First-principles data

HSE06+D3 predicts that Sr2Mg(BO3)2 (space group C2/m) has a formation energy of -3.0 eV atom⁻¹. r2SCAN predicts that Y2Pt (space group No. 62) has a formation energy of -1.0 eV atom⁻¹. r2SCAN+rVV10 predicts that PrBi3Se6 (space group No. 11) has a formation energy of -0.9 eV atom⁻¹. r2SCAN gives Ag2Au3Ga (space group C2/c) a formation energy of -0.1 eV atom⁻¹. r2SCAN+rVV10 predicts that KNd3Te4 (space group No. 194) has a formation energy of -1.7 eV atom⁻¹. r2SCAN+rVV10 predicts that As2Te2S (space group No. 166) has a formation energy of 0.0 eV atom⁻¹. r2SCAN+rVV10 gives Ta3NbSe2 (space group P4mm) a formation energy of -0.6 eV atom⁻¹. r2SCAN gives Zn3Ga2O6 (space group No. 160) a formation energy of -1.8 eV atom⁻¹. r2SCAN gives Li3AlMo2O6(AsO4)2 (space group P-1) a formation energy of -2.1 eV atom⁻¹. HSE06+D3 predicts that chalcopyrite BeSiSb2 (space group No. 122) has a formation energy of 0.1 eV atom⁻¹. r2SCAN predicts that SrRu2O6 (space group No. 162) has a formation energy of -1.7 eV atom⁻¹. HSE06 gives NaGaW2O8 (space group No. 13) a formation energy of -2.1 eV atom⁻¹. r2SCAN predicts that LiIn (space group No. 227) has a formation energy of -0.4 eV atom⁻¹. r2SCAN+rVV10 gives YThAs2 (space group No. 141) a formation energy of -1.7 eV atom⁻¹. r2SCAN gives Fe6Co (space group No. 166) a formation energy of -0.1 eV atom⁻¹. r2SCAN predicts that Sc2OsAu (space group No. 225) has a formation energy of -0.6 eV atom⁻¹.